Ti at the (11-23)[1-100] symmetric tilt grain boundary in hcp Ru, 1.21 solute atoms per nm² by r2SCAN (remark: this method missed its lab check) -> segregation energy from its most stable site in bulk Ru (negative if bound) (most stable site) -0.82 eV